First-principles data

When Li4AlGa3C4 (space group P-43m) is calculated with DFT (PBEsol) (remark: doubtful), the total (electronic + ionic) dielectric constant is 14.

When Ge2N2O (space group Imm2) is calculated with DFT (PBE), the total (electronic + ionic) dielectric constant is 8.

When Cs2LiGaF6 (space group P-3m1) is calculated with r2SCAN meta-GGA, the total (electronic + ionic) dielectric constant is 8.

We ran DFT (PBEsol) on GeSi5N8 (space group Pm) and found that its total (electronic + ionic) dielectric constant is 9.

We ran DFT (PBEsol) on Sr2ScTaO6 (space group Fm-3m) and found that its total (electronic + ionic) dielectric constant is 147.

We ran DFT (PBE) on double perovskite Ba2LiReO6 (space group Fm-3m) and found that its total (electronic + ionic) dielectric constant is 31.

We ran DFT (PBE) on Mg2SeS (space group P4/mmm) and found that its total (electronic + ionic) dielectric constant is 21.

When defect chalcopyrite CdAl2Se4 (space group I-4) is calculated with r2SCAN meta-GGA, the total (electronic + ionic) dielectric constant is 8.

We ran DFT (PBEsol) on ScGa2N3 (space group Cmc2_1) and found that its total (electronic + ionic) dielectric constant is 12.

When zinc-blende BP is calculated with DFT (PBEsol) (remark: doubtful), the total (electronic + ionic) dielectric constant is 9. In experiments on it, the static permittivity is 11 (cubic, 298 K).

We ran DFT (PBE) on MgCdZnO3 (space group P-3m1) (remark: doubtful) and found that its total (electronic + ionic) dielectric constant is 21.

We ran DFT (PBEsol) on In4AlP5 (space group R3m) (remark: doubtful) and found that its total (electronic + ionic) dielectric constant is 13.

When SnSi2GeO8 (space group P1) is calculated with r2SCAN meta-GGA, the total (electronic + ionic) dielectric constant is 5.

We ran DFT (PBE) on Ag4Br3Cl (space group Pm-3m) and found that its total (electronic + ionic) dielectric constant is 21.

We ran r2SCAN meta-GGA on Na3SbSe2S2 (space group Fmm2) and found that its total (electronic + ionic) dielectric constant is 14.

When 2H-SiC is calculated with DFT (PBEsol), the total (electronic + ionic) dielectric constant is 11. Experiment gives SiC (4H, P63mc) a static permittivity of 9.76.